Simulation summary

According to HSEsol, IrNiCuAl$_3$ (space group P4mm, tetragonal) has a cell volume per atom of 12.5 Å³/atom.
According to DFT (PBEsol), Cu$_3$Si (space group Pmmm, orthorhombic) has a cell volume per atom of 11.7 Å³/atom.
According to DFT-LDA, YAu2Al (space group Fm-3m) has a cell volume per atom of 18.6 Å³/atom.
At the r2SCAN meta-GGA level, ScTaP$_2$ (space group P4/mmm, tetragonal) shows a cell volume per atom of 17.0 Å³/atom.